DFT results

| crystal | system | functional | remark | result |
|---|---|---|---|---|
| reactant complex of the gas-phase insertion NbH3Cp2 + SiH2 → NbH2(SiH3)Cp2 | spin-zero state | ωB97M-V//ωB97X-D3(BJ) | not checked against measurements | 298 K enthalpy referenced to the isolated reactants -100.2 kJ/mol |
| pristine Al(111) | C atom (bonded to 3 H and C) of intact adsorbed EtOH, adsorption density 0.91 nm⁻² | RPBE ΔSCF on r²SCAN+rVV10 geometries | not checked against measurements; the hole is probably overscreened in this small cell | core-level C 1s binding-energy shift (relative to C bonded to 3 H and C in gaseous EtOH, after adding the adsorbate-free surface's work function) -0.74 eV |
| gaseous ZnCl(OPh) | name: chloro(phenoxo)zinc | binary-encounter-Bethe (BEB) theory on Hartree-Fock orbitals with an ωB97M-V threshold | not checked against measurements | maximum total electron-impact ionization cross section 18.8 Å²; incident electron energy at maximum ionization cross section 79 eV |
| elementary step SiHOC(CH$_{3}$)(CHC(CH$_{3}$)(O))* → SiOC(CH$_{3}$)(CHC(CH$_{3}$)(O))* + H* over the Ni(111) slab | - | r²SCAN+rVV10//rev-vdW-DF2 | not checked against measurements | surface reaction energy ΔE, each adsorbate in its own cell -0.02 eV |
| dissociation of adsorbed COOH into adsorbed CO and OH on the Al-terminated Al$_{3}$Ti(110) surface | - | optB88-vdW//rev-vdW-DF2 | the same calculation in rev-vdW-DF2 missed its lab check | activation energy (E$_{a}$) relative to the adsorbed reactant state 0.32 eV |
| gaseous NsBu2 | name: di-sec-butylaminyl radical | ωB97M-V//ωB97X-D3(BJ) | - | contribution of nitrogen 2p atomic orbitals to the molecular orbital that loses an electron on vertical ionization 72 %; contribution of carbon 2p atomic orbitals to the molecular orbital that loses an electron on vertical ionization 19 %; contribution of hydrogen 1s atomic orbitals to the molecular orbital that loses an electron on vertical ionization 6 %; √⟨r²⟩ of the orbital emptied upon vertical ionization 1.6 Å |
| AlCl3 adsorbed on α-cristobalite SiO2(101) with 4.9 Cl per nm² | coverage 0.61 per nm², intact | CCSD(T)-corrected RPA+rSE//r²SCAN+rVV10 | not checked against measurements; counts from the monomer, though the vapour can be largely dimers | adsorption energy, defined as E(adsorbate/surface) − E(surface) − E(free adsorbate) -0.58 eV |
| aqueous Hf(OH)$_{3}$-OHf(OH)$_{3}$ + OH⁻ reaction (Hf–O cleavage, HfO$_{2}$ cluster model) | 1 further explicit water, etchant at 1 mol/L, hydrolysis | ωB97M-V/SMD//B3LYP-D4 | this method missed its lab check; the metal has fewer neighbors than in many solids, so may react far more easily than its film; the metal may hold too few waters; with so few waters the separated reactants lie too high, so the etchant seems too reactive; ωB97M-V's barriers on metals are below measured ones; forms with a further bridge, which can be much lower, were left out | Gibbs free energy barrier at 25 °C (largest rise from the reactants or any preceding minimum) 59.3 kJ/mol; log10(k$_{Eyring}$/s⁻¹) per bond at 25 °C with 1 mol/L etchant 2.4 |
| gas-phase ion-pair formation e⁻ + GeMe3(NHMe) → GeMe3⁻ + NHMe⁺ (rearranged) + e⁻ | - | r²SCAN-D4//ωB97X-D3(BJ) | not checked against measurements | thermodynamic threshold energy at 0 K 8.27 eV |
| monoclinic ZrO$_{2}$ | substitutional As on the Zr site (As$_{Zr}$), q = -2, S = 1/2, approximately C1 symmetry | HSE06 | this charge is never the stable one | integrated spin density summed over all As sites 0.61 electrons; integrated spin density summed over all O sites 0.32 electrons; integrated spin density summed over all Zr sites 0.07 electrons |
| 4-layer stack of InSe in AbbA BccB CaaC AbbA stacking | anions in capital letters, lowest plane first, gate-doped equally from both sides, carrier distribution at 300 K, atoms not allowed to move | r²SCAN+rVV10 | not checked against measurements | fraction of holes in layer 3 from the bottom at p = 1×10¹³ cm⁻² 0.34; fraction of holes in layer 4 from the bottom at p = 1×10¹³ cm⁻² 0.16; fraction of holes in layer 1 from the bottom at p = 0.3×10¹³ cm⁻² 0.15; fraction of holes in layer 2 from the bottom at p = 0.3×10¹³ cm⁻² 0.35; fraction of holes in layer 3 from the bottom at p = 0.3×10¹³ cm⁻² 0.35; fraction of holes in layer 4 from the bottom at p = 0.3×10¹³ cm⁻² 0.15 |
| gas-phase reaction Mo(acac)3 + H2 → MoH(acac)2 + Hacac | acac: acetylacetonato | PBE0-D3(BJ) | - | absolute wavenumber of the transition state's imaginary normal mode 775 1/cm; length of the cleaving H-H bond at the saddle point 0.962 Å; r‡(Mo···O), breaking 3.329 Å; R$_{TS}$(O-H) for bond formation 1.277 Å; R$_{TS}$(Mo-H) for bond formation 1.840 Å |
| dissociative electron capture by Al(OSiH$_{3}$) in the gas phase to form Al⁻ and SiH$_{3}$O | - | PBE0-D3(BJ)//ωB97X-D3(BJ) | not checked against measurements | thermodynamic threshold energy at 0 K 5.18 eV |
| HfO$_{2}$ in the centrosymmetric orthorhombic Pbcn structure with yttrium substituting for 12.5% of the cations and fluorine for 6.25% of the anions | unstressed, disorder represented by a single Hf$_{28}$Y$_{4}$O$_{60}$F$_{4}$ quasirandom cell | r2SCAN | not checked against measurements | shortest axis of the pseudocubic unit cell 4.977 Å; intermediate pseudo-cubic cell parameter 5.245 Å; max(a$_{pc}$, b$_{pc}$, c$_{pc}$) 5.714 Å |
| the reaction WBr3* → WBr2* + Br* on Si-terminated tetragonal WSi2(112) | - | harmonic transition-state theory on RPBE//rev-vdW-DF2 | - | log10 of the forward rate coefficient in s⁻¹ at 200 °C 10.7; log10 of the forward rate coefficient in s⁻¹ at 300 °C 11.0; log10 of the forward rate coefficient in s⁻¹ at 400 °C 11.2; 300 °C reverse rate constant per site at unit coverages, log10(k/s⁻¹) 6.8 |
| reaction Rh(hfac)(CO)2(g) + CH3CH(CH3)OH(g) → Rh(s) + 1/2 Hhfac(g) + CH3C(CH3)O(g) + CHF3(g) + 1/4 C2H4(g) + 3 CO(g) | Hhfac: hexafluoroacetylacetone (enol), hfac: hexafluoroacetylacetonate | RPBE//rev-vdW-DF2 | this method missed its lab check, putting depositions too far uphill | reaction energy (electronic) 1.84 eV; Gibbs reaction energy at 200 °C, all gases at 1 bar each -1.33 eV; Gibbs reaction energy at 300 °C, all gases at 1 bar each -1.93 eV; Gibbs reaction energy at 400 °C, all gases at 1 bar each -2.51 eV |
| amorphous InGaZnO with metal composition In:Ga:Zn = 1:2:1 in atomic ratio | - | DD-RSH-CAM (Thomas-Fermi range) | a learned potential made the glass; this method's gaps are too wide, to judge by measurements; larger cells give narrower gaps | theoretical band gap including tail states 4.59 eV |
| ferroelectric o-phase (Pca21) Hf$_{0.5}$Zr$_{0.5}$O$_{2}$ (001) layer between two grounded Mo (110) contacts | 8 cation planes thick, ordered alloy, bcc Mo strained to fit the film, abrupt single-domain model, polarization counted from cubic fluorite, with 1/2 F added for each outermost cation at its top interface, at the bottom electrode | r²SCAN+rVV10 | this method missed its lab check; includes any change in the interface's bonding | Δφ$_{Bn}$ on switching P from pointing toward the electrode to pointing away from it 0.15 eV; ferroelectric modulation of the electron barrier height after scaling to a thick film (polarisation away from minus towards the electrode) 0.14 eV; effective screening length of the metal–ferroelectric interface 0.012 Å |
| InGaZnO$_{4}$ in the amorphous phase | O atom (bonded to 2 Ga and 1 Zn; 3.80 Å from the defect) at interstitial H (charge +1; as a hydroxyl; nearest metals Zn at 2.2 Å, In at 2.5 Å, In at 2.6 Å, Ga at 2.6 Å and In at 2.7 Å) | r2SCAN | not checked against measurements; a learned potential made the glass; without the cell's charged background, about 0.2 eV higher per unit of positive charge; with the core hole its sign may differ | O 1s XPS binding energy shift (initial-state approximation) referenced to the mean of all O sites in the defect-free film 0.49 eV; initial-state O 1s core-level binding energy shift relative to the same atom in the defect-free structure 0.28 eV |
| Cl + Zn system (two neutral atoms in free space) | minimum-energy electronic state among those found | scalar-relativistic r²SCAN | - | highest occupied molecular orbital energy at a separation of 0.5 Å -2.44 eV; highest occupied molecular orbital energy at a separation of 0.6 Å -1.65 eV; highest occupied molecular orbital energy at a separation of 0.7 Å -2.45 eV; highest occupied molecular orbital energy at a separation of 0.8 Å -3.13 eV; highest occupied molecular orbital energy at a separation of 0.9 Å -3.56 eV; highest occupied molecular orbital energy at a separation of 1 Å -3.88 eV |
| gaseous IrOBr3⁺ | cation of: tribromooxoiridium | ωB97M-V//ωB97X-D3(BJ) | - | spin multiplicity of the lowest electronic state 2 |
| H_i in a-Ga-Zn-O (Ga:Zn = 1:2) | realization no. 2 of the 156-atom cell | DD-PBE0 + transition-state theory with r²SCAN prefactors | a learned potential made the glass; the activation energy is too high, to judge by measurements | log₁₀(D / cm² s⁻¹) in charge state +1 at 100 °C -22.2; log₁₀(D / cm² s⁻¹) in charge state +1 at 200 °C -18.0; log₁₀(D / cm² s⁻¹) in charge state +1 at 300 °C -15.2; log₁₀(D / cm² s⁻¹) in charge state +1 at 400 °C -13.3 |
| gas-phase reaction Ni(tmeda)Cl$_{2}$ + SiH$_{2}$Cl$_{2}$ → NiH(tmeda)Cl + SiHCl$_{3}$ | tmeda: tetramethylethylenediamine | ωB97X-D3(BJ) | - | activation entropy ΔS‡ at 298 K and 1 bar (triplet pathway, relative to isolated reactants) -191.6 J/(mol K); ZPE(TS) − ZPE(separated reactants) for the triplet channel 7.1 kJ/mol |
| substitutional Br on one Si site 0.6 Å below the Si-terminated C54-TiSi$_{2}$(111) surface | off-site relaxation of Br, indices for a cell with a < b < c | rev-vdW-DF2 | the clean surface is partly reconstructed | Br z-coordinate relative to the top atoms of the clean slab (positive towards vacuum) 0.35 Å; deviation of the bromine atom from the regular lattice position 1.34 Å; distance from the bromine atom to its nearest titanium neighbor 2.61 Å; Bader net atomic charge Q(Br) -0.63 e; maximum atomic displacement d$_{max}$ in the host 0.30 Å |